Calculated properties

We ran r2SCAN on argon diffusing interstitially in titanium disilicide (TiSi₂) [Cmcm, No. 63] (on the way Ar takes a site of Si and pushes that atom out, at the highest saddle for diffusion along [001], Ar next to 2 Ti and 8 Si, host Si displaced off the lattice sites) and found that its energy quantum of the softest of the three localised argon vibrations with the host held fixed is 21 meV, its Ar LVM energy (middle of 3 modes, fixed host) is 28 meV and its highest vibrational mode energy ħω of Ar (host atoms fixed) is 37 meV.
When argon diffusing interstitially in cobalt monoaluminide (CoAl) [Pm3̄m, No. 221] (at the highest saddle for diffusion in three dimensions, Ar next to 3 Co and 2 Al) is calculated with r2SCAN (remark: run without spin, though r2SCAN would give the crystal moments), the lower local-mode energy ħω_⊥ of argon transverse to the path (frozen host) is 46 meV and the higher vibrational energy ħω of Ar perpendicular to the migration path (host atoms fixed) is 52 meV.